* GdYSi4 [I-4m2]: MACE-MPA-0 (machine-learned potential) lowest zone-centre optic mode frequency (negative when imaginary) 75.79 cm⁻¹
* ordered W0.75Mo0.25O3 [Pmm2], +1.2% [010] uniaxial strain: GGA-PBE (remark: doubtful) conduction-band effective mass 0.24 m0
* Mg3Sb2 [P-3m1]: optB86b-vdW (remark: without LO-TO splitting) ω_max(Γ) 246 cm⁻¹
* Sc4Al3N7 [Cm]: GGA-PBEsol mean Al-site bond distance (CN = 6) 2.123 angstrom
* GeTeO4 [Cmmm]: HSE06@PBE calculated band gap 1.3 eV
* TaSbO5 [Pm]: DFT-LDA density ρ 6.703 g/cm^3, average nearest-neighbor distance ⟨d_NN⟩ 1.914 angstrom, lattice constant a 3.837 angstrom, lattice parameter b 3.814 angstrom, c-axis lattice parameter 6.701 angstrom, conventional unit cell angle β 104.8 deg
* CaTiO3 [Pm-3m], in the PbTiO3 lattice: GGA-PBE Hill-averaged Poisson ratio 0.229, polycrystalline longitudinal elastic wave velocity v_l 8.297 km/s, v_t (polycrystal) 4.921 km/s, Debye temperature from elastic constants 699.1 K [experiment: CaTiO3 (perovskite, Pnma): longitudinal speed of sound = 8.84 km/s (isotropic aggregate value), transverse speed of sound = 5.07 km/s (isotropic aggregate); unstrained CaTiO3 (Pnma): Debye temperature = 750 K (calorimetric, from low-temperature heat capacity); unstrained CaTiO3 (perovskite, Pnma): Poisson's ratio = 0.25]
* ordered Ge0.125Si0.875 [P-4m2], biaxial ε_∥ = -3%, (001) plane: PET-MAD-S 1.6 (machine-learned potential) strain energy E_s 17.96 meV atom⁻¹, avg. in-plane stress (+ = tension) -4.860 GPa